Crystal & Symmetry & System & Theory & Remark & Result \\
\hline
C & R-3m & sheet, 1 layer & DFT-LDA & - & cleavage energy 0.13 J m⁻² \\
WMoSO$_{3}$ & - & ultrathin sheet & revPBE & doubtful & ionization energy 5.04 eV \\
SnSi$_{4}$C$_{3}$Ge$_{2}$ (11$\bar{2}$0) surface & R3m, No. 160 & 7.0 Å thick layer & DFT (PBE) & - & mean nearest-neighbour (NN) spacing 2.052 Å; film thickness t from the outermost nuclear positions 7.029 Å; shortest interatomic distance 1.807 Å \\
barium hafnium oxide Ba$_{3}$HfO$_{5}$ & I4/mcm, No. 140 & - & SevenNet-0 (machine-learned potential) & - & bulk modulus 57 GPa \\
GeSi$_{2}$C$_{3}$ & Cm, No. 8 & neutral Si-site vacancy (site 3 of 4), 36-atom host supercell & DFT (PBEsol) & - & average displacement of first-nearest-neighbor atoms away from the defect site 0.071 Å; largest displacement of a host atom 0.230 Å \\
PdSeS & P2$_{1}$/c, No. 14 & - & DFT (PBEsol) & - & formation energy -0.29 eV per atom \\
gamma-TiCu & P4/nmm & - & r2SCAN meta-GGA & - & density of states N(E) averaged over approximately E$_{F}$ ± 0.2 eV 0.579 states/eV per atom; mean magnitude of the group velocity on the Fermi surface 3.931 10⁵ m/s \\
iron nitride Fe$_{3}$N & P6$_{3}$22, No. 182 & C at the N position, 25% C doping & DFT (PBEsol) & - & lattice constant a 4.578 Å; unit-cell edge length c 4.262 Å; average nearest-neighbor distance at the 6-coordinate dopant site 1.890 Å; per-atom volume change ΔV/V$_{0}$ 0.024 % \\
Ga$_{3}$NAs$_{2}$ (100) surface & Imm2, No. 44 & 3.8 Å thick layer & DFT (PBE) & - & E$_{vac}$ − E$_{CBM}$ 3.56 eV \\
aluminum indium selenide AlIn$_{3}$Se$_{4}$ & P1, No. 1 & ultrathin sheet, layer count 2 & r²SCAN+D3(BJ) & doubtful & E$_{vac}$ − E$_{CBM}$ 3.73 eV \\
hafnium platinum sulfide HfPtS$_{4}$ & P2/m, No. 10 & ultrathin sheet, layer count 2 & PBE+D3(BJ) & doubtful: the cells may differ in a second way, such as a distortion that only some of them made, so their differences needn't come from the stated change & average electron effective mass 0.46 mₑ \\
NaLaZn$_{2}$Cd$_{2}$P$_{4}$ & Pm, No. 6 & - & PET-MAD-S 1.6 (machine-learned potential) & - & formation energy -0.66 eV per atom \\
cadmium selenide CdSe & - & thin film exposing the (10$\bar{1}$0) face, ~8 Å thick, outermost Se replaced by Te & rVV10 & - & calculated band-gap energy 0.82 eV \\
barium titanium niobium sulfide Ba$_{2}$TiNbS$_{6}$ & P$\bar{3}$m1, No. 164 & (10$\bar{1}$0) face, 11.7 Å thick layer & DFT (PBEsol) & - & density of states N(E) averaged over approximately E$_{F}$ ± 0.2 eV 0.105 states/eV per atom \\
Mo$_{3}$Co$_{3}$Ge$_{2}$Si$_{2}$ & Pm, No. 6 & - & r²SCAN+rVV10 & - & formation energy -0.10 eV per atom \\
Hf$_{2}$CN & R$\bar{3}$m, No. 166 & Zr at the Hf position (next to 3 C and 3 N), -0.5% equibiaxial strain in (0001) ∥ cubic {111}, replacing 1 in every 16 & DFT (PBEsol) & - & lattice constant a 3.206 Å; unit-cell edge length c 31.61 Å; average nearest-neighbor distance at the 6-coordinate dopant site 2.294 Å; per-atom volume change ΔV/V$_{0}$ 0.141 % \\
hafnium tin oxide HfSn$_{3}$O$_{8}$ & Pmmm, No. 47 & vanadium at the Sn position (site 2 of 3), sublattice concentration 1/6 & DFT (PBE) & doubtful: it includes the strain energy of another functional's geometry & substitution energy -2.02 eV \\
SnGe$_{2}$O$_{6}$ & C222, No. 21 & - & DFT-LDA & doubtful & direction-averaged hole mass m$_{h}$ (harmonic mean) 3.435 mₑ \\
hafnium zirconium oxide HfZrO$_{4}$ & P$\bar{4}$m2, No. 115 & neutral Zr-site vacancy, 24-atom supercell, referenced to the pure elements & DFT (PBE) & doubtful: it includes the strain energy of another functional's geometry & energy of formation 15.69 eV \\
HfSn$_{2}$GeO$_{8}$ & Imm2, No. 44 & neutral Hf-on-Sn antisite (site 1 of 2), 36-atom host supercell & r2SCAN meta-GGA & - & average displacement of first-nearest-neighbor atoms away from the defect site -0.001 Å; largest displacement of a host atom 0.016 Å \\
SnSi3 & P3m1 & (11-20) surface, 8.1 Å film, hydrogen-capped & DFT (PBE) & - & calculated min. direct gap 1.885 eV \\
platinum germanide PtGe & - & thin film exposing the (010) face, ~7 Å thick, outermost Pt replaced by Pd & DFT (PBE) & - & work function Φ 4.59 eV \\
intermetallic Cu$_{6}$AlSn & Pmm2, No. 25 & - & r2SCAN meta-GGA & - & density of states N(E) averaged over approximately E$_{F}$ ± 0.4 eV 0.275 states/eV per atom \\
Ag$_{6}$AsPS$_{8}$ & Pm, No. 6 & - & DFT (PBE) & - & average electron effective mass 0.18 mₑ \\
Pt3CoSi4 & P21/m & - & SevenNet-0 (machine-learned potential) & - & bulk modulus 168 GPa \\
4H(b)-TaSe$_{2}$ & - & ultrathin sheet, layer count 3 & DFT (PBE) & - & density of states N(E) averaged over approximately E$_{F}$ ± 0.2 eV 0.574 states/eV per atom \\
Si$_{3}$Ge$_{5}$ & P$\bar{4}$3m, No. 215 & neutral Ge-site vacancy (next to 4 Ge), 32-site supercell, μ_Si at the Si-rich limit & MACE-MPA-0 (machine-learned potential) & - & energy of formation 2.09 eV \\
LiO4I & I41/a & sheet, 1 layer & PBE+D3(BJ) & - & ionization energy 8.49 eV \\
In2ScGa2AlN6 & Cm & - & r2SCAN meta-GGA & doubtful: it includes the strain energy of another functional's geometry & mixing energy relative to In$_{2}$Ga$_{3}$AlN$_{6}$ and In$_{2}$Sc$_{3}$AlN$_{6}$ in the Cm structure 20.23 meV atom⁻¹ \\
WGeSi & I4mm, No. 107 & - & DFT-LDA & - & density of states N(E) averaged over approximately E$_{F}$ ± 0.2 eV 0.189 states/eV per atom; mean magnitude of the group velocity on the Fermi surface 4.700 10⁵ m/s \\
intermetallic AuCuSn$_{2}$ & Imm2, No. 44 & - & PET-MAD-S 1.6 (machine-learned potential) & - & minimum optical phonon frequency ω$_{min}$ at the Γ point (imaginary modes negative) 40.98 cm-1 \\
Al$_{2}$NP (11$\bar{2}$0) surface & R3m, No. 160 & 8.6 Å thick layer & r2SCAN meta-GGA & - & ionization energy 5.16 eV \\